DFT results

optB88-vdW//rev-vdW-DF2 run on dissociation of adsorbed CH2CH into adsorbed CH2 and CH on the Al-terminated Al3Ta(110) surface (remark: not checked against measurements) finished: reaction energy for separately adsorbed reactants and products = -0.01 eV
RPBE//rev-vdW-DF2 run on reaction Ru(dmbd)* + O* → Ru(CH3C(CH2)C(CH2)CH2)* + OH* on Ru(10-15), dmbd: 2,3-dimethylbutadiene (remark: this method puts whole depositions too far uphill) finished: reaction energy for separately adsorbed reactants and products = -0.17 eV
optB88-vdW//rev-vdW-DF2 run on reaction of adsorbed BF with adsorbed H to form adsorbed HF and adsorbed B on iridium (211) (remark: not checked against measurements) finished: reaction energy for separately adsorbed reactants and products = 1.83 eV
r2SCAN+rVV10//rev-vdW-DF2 run on I atom transfer from adsorbed Al(CH3)I2 to the Al-terminated Al3Ti(110) surface, leaving Al(CH3)I* (remark: this method puts whole depositions too far uphill) finished: reaction energy for separately adsorbed reactants and products = 0.01 eV
optB88-vdW//rev-vdW-DF2 run on cyclo[CH2CH2CHCHCH]* → CpH* + H* on Al-terminated RuAl(100) (remark: not checked against measurements) finished: reaction energy for separately adsorbed reactants and products = 0.03 eV
r2SCAN+rVV10 run on (2×1) Si(100) with Cl on every dimer atom, one each, etch step (*Ge)2(*SiCl)SiCl → the surface without it + SiCl2(g) (SiCl2 leaving, with its neighbour's Cl; Ge in place of two of the site's Si neighbours), 1.18 nm² surface cell (remark: not checked against measurements; for the first to leave a perfect terrace) finished: ΔE_rxn (to adsorbed products) = 4.65 eV
optB88-vdW//rev-vdW-DF2 run on I atom transfer from adsorbed SiFI3 to the Si-terminated CoSi2(111) surface, leaving SiFI2* (remark: not checked against measurements) finished: reaction energy for separately adsorbed reactants and products = -1.18 eV
r2SCAN+rVV10 run on a-Si3N4 surface model with 4.3 NH2 sites and 4.3 NH sites per nm², etch step (*N)3Si(NH2) + HF(g) → (*N)2SiF(NH2) + *NH (HF breaking the Si-N back bond), surface Si with pre-reaction bonds to N of 1.72, 1.75, 1.77 and 1.77 Å, of which the 1.77 Å one breaks, lateral cell area 1.16 nm² (remark: not checked against measurements; its edge-sharing tetrahedra may be unusually reactive; one patch of a glass that a learned potential made; one site of one small amorphous model; the surface is metastable, as it has a lower form) finished: E_rxn (product minus isolated reactants) = -1.22 eV
RPBE//rev-vdW-DF2 run on decomposition of chemisorbed or physisorbed CNH to surface-bound CN and H on Hf/N-terminated HfN(100) (remark: not checked against measurements; the program warned about an electronic state) finished: reaction energy for separately adsorbed reactants and products = -1.03 eV
r2SCAN+rVV10 run on OH-terminated amorphous TiO2 (4.1 OH nm⁻²), reaction [C6H6N]* + Ru(tmm)(CO)3 → [C6H6N]Ru(tmm)(CO)2* + CO (Ru(tmm)(CO)3 = tricarbonyl(trimethylenemethane)ruthenium) at a full inhibitor layer of aniline (bound by aniline + OH* → C6H6N* + H2O; 2.7 per nm²), 1.46 nm² supercell (remark: not checked against measurements; one patch of a glass that a learned potential made; the separated products may be too high) finished: ΔE, separated reactants → separated products = 0.28 eV
r2SCAN+rVV10 run on amorphous Al2O3 with 7.2 OH per nm², reaction Mo(cht)(CO)3 → Mo(cht)(CO)2* + CO (Mo(cht)(CO)3 = tricarbonyl(cycloheptatriene)molybdenum) at a full inhibitor layer of (dimethylamino)trimethylsilane (bound by SiMe3(NMe2) + H* → SiC3H9* + C2H7N; 2.7 per nm²), less one molecule per cell,, 1.11 nm² cell (remark: not checked against measurements; one patch of a glass that a learned potential made; the slab has a lower form) finished: energy of the adsorbed products relative to the separated reactants = -0.16 eV, ΔE, separated reactants → separated products = 0.13 eV
RPBE//rev-vdW-DF2 run on the reaction CH4* → CH3* + H* on Rh(111) precovered with 7.9 CH3 per nm², 1.01 nm² cell (remark: not checked against measurements; the layer rearranges into a higher form than its reference, and a lower one may exist; the search may have missed a lower arrangement of the layer) finished: reaction energy for separately adsorbed reactants and products = 1.86 eV